Calculated properties

## Nb-doped InGaZnO4 (R3m, 25% of Ga sites substituted, 3.1×10²¹ cm⁻³), crystal with separate Ga and Zn layers, neutral dopants in a periodic supercell, undoped r2SCAN lattice parameters, C_s site symmetry, without SOC
TASK on r²SCAN geometries results
remark: not checked against measurements
calculated band gap of the undoped host: 2.669 eV

## hydrogen substituting for oxygen (H_O) in a-InGaZnO4 at a low density of 4.75 g/cm³, +1 charge state, H–Zn and H–In bond lengths 1.73 and 1.87 Å, shortest H···O distance 2.65 Å
DFT-r2SCAN results
remark: a learned potential made the glass; this method's wavenumbers just missed their lab check
highest harmonic wavenumber of H: 1362 cm-1
Bader charge of H: -0.39 e

## unsupported (111) nanosheet comprising 2 cationic layers of m-HfO2 (P21/c), 4 H2O adsorbed on each surface per 49 Å² cell
r²SCAN+rVV10 results
remark: not checked against measurements
mean bond length of OH bound to 2 cations (at the surface): 2.14 Å
mean Bader charge of OH bound to 2 cations (at the surface): -0.69 e
mean bond length of H2O bound to 1 cation (at the surface): 2.37 Å
mean Bader charge of H2O bound to 1 cation (at the surface): 0.01 e

## P42/nmc-phase ZrO2 whose cation sites are 12.5% Al and whose O sites are 3.12% vacant, the vacancies compensating the dopant, 0 GPa, Zr28Al4O62 quasirandom supercell, single configuration
r²SCAN+rVV10 results
remark: the tetragonal cell is distorted, and is tetragonal only on average
density: 5.740 g/cm³
effective polar phonon frequency: 286 cm-1